NbLiO$_{2}$ (P6$_{3}$/mmc); r2SCAN+rVV10; net spin moment: 0.00 μB per atom
CsInWO4BrCl (Cmce); HSE06; net spin moment: 0.00 μB per atom
Al$_{2}$SiSe (I$\bar{4}$2d); r2SCAN; net spin moment: 0.00 μB per atom
Sc$_{3}$BSb (Pm$\bar{3}$m); r2SCAN; net spin moment: 0.00 μB per atom
Ga$_{2}$MgSiN$_{4}$ (R$\bar{3}$); r2SCAN; net spin moment: 0.00 μB per atom
Ti2V2AlC3 (P63/mmc); r2SCAN; net spin moment: 0.00 μB per atom
Ti$_{2}$La$_{3}$LiO$_{9}$ (P2$_{1}$/c); HSE06; net spin moment: 0.00 μB per atom
Ag$_{2}$Mg$_{3}$Ba (P6/mmm); r2SCAN; net spin moment: 0.00 μB per atom
SnHgMg (F$\bar{4}$3m); r2SCAN+rVV10; net spin moment: 0.00 μB per atom
VTaO$_{4}$ (Pmm2); r2SCAN+U (remark: the magnetic order is undecided); net spin moment: 0.06 μB per atom
rhombohedral SmOF; r2SCAN (remark: 4f moments left out); net spin moment: 0.00 μB per atom
Zr$_{3}$Sc$_{5}$LiN$_{9}$ (Fmm2); r2SCAN; net spin moment: 0.00 μB per atom
Sc$_{4}$MgN$_{4}$ (I4/mmm); r2SCAN; net spin moment: 0.00 μB per atom
Lu$_{3}$S$_{4}$ (Cmmm); r2SCAN; net spin moment: 0.00 μB per atom
SnY$_{3}$Se$_{2}$ (C2/c); r2SCAN; net spin moment: 0.00 μB per atom
Ni$_{5}$Mg$_{8}$O$_{14}$ (P$\bar{1}$); r2SCAN+U; net spin moment: 0.00 μB per atom